Simulation summary

Formula  Space group  Case  Functional  Remark  Result  experiment
dolomite (CaMgC₂O₆)  -  uniaxially strained by -0.8% along [112̄0]  r2SCAN meta-GGA  doubtful  hole mass (harmonic mean over directions) 3.932 m_e  -
Zr-Pd-Mn-Al compound Zr₂PdMn₃Al₂  P3m1, No. 156  under biaxial strain of +0.8% in the (101̄0) plane  DFT (PBEsol)  -  calculated band gap 0.00 eV  -
In₃Al₃P₄As₂  P3m1, No. 156  +3% biaxial strain in (0001), no Poisson relaxation  PET-OMat-S (machine-learned potential)  -  energy relative to the unstrained cell 20.11 meV/atom; mean in-plane stress, positive in tension 4.101 GPa  -
manganese monosulfide  P4₂/mnm, No. 136  under 5 GPa  r2SCAN meta-GGA  -  magnetic moment 0.00 μB per atom  -
aluminium sulphide  Cm, No. 8  in the unit cell of Ga₂S₃  DFT-LDA  -  calculated band gap 1.68 eV  unstrained Al2S3 (α, P61): band gap = 4.1 eV (300 K)
gold  Fm3̄m, No. 225  under biaxial strain of -1.5% in the (111) plane  r2SCAN meta-GGA  -  lattice constant a 4.119 Å; density 18.74 g/cm³; mean distance to the nearest neighbour 2.874 Å; shortest distance from Au to its first shell of neighbours 2.874 Å; longest distance from Au to its first shell of neighbours 2.951 Å; strain normal to the (111) plane 2.401 %  unstrained Au (Fm-3m): a = 4.079 Å (298 K), density = 19.32 g/cm³ (cast)
Ru-Cu-Al compound RuCu₃Al₆  P3m1, No. 156  -  r2SCAN meta-GGA  -  formation energy -0.37 eV per atom  -
Sn2N2Se  P63/mmc  -  BEEF-vdW  -  volume 16.7 Å³ per atom  -
Cr-Al compound CrAl₄  I4/m, No. 87  NM calculation  vdW-DF-cx  -  density of states within about 0.4 eV of the Fermi level 0.552 states/eV per atom  -
CsKTeF6  P312  -  r2SCAN meta-GGA  -  median energy of the optical transitions 9.260 eV  -
Al₂Ge₂Te₇  C2/m, No. 12  in the unit cell of Ga₂Ge₂Te₇  HSE06 hybrid DFT  -  calculated band gap 0.00 eV  -
NiGa2P3  Cm  -  PET-OMat-S (machine-learned potential)  without LO-TO splitting  highest zone-center phonon 373 cm⁻¹  -